Calculated properties

Formula, Space group, Case, Method, Remark, Result
Si3N4, P63/m, "β-Si3N4-type structure, in compression along [2-1-10], other stresses relaxed", RPBE, -, compressive load per unit instantaneous area at 12% axial shortening 30.9 GPa; compressive load per unit instantaneous area at 13.5% axial shortening 33.2 GPa; compressive load per unit instantaneous area at 14% axial shortening 33.5 GPa
N_O in low-density a-InGaZnO4 (4.75 g/cm³), -, "charge -1, as a nitride ion, with N bonded to Ga at 1.89 Å, Zn at 1.98 Å, In at 2.06 Å, In at 2.12 Å", r²SCAN, a learned potential made the glass, highest harmonic vibrational frequency of the defect atoms (host fixed) 763 cm^-1; Bader charge of that N -1.58 e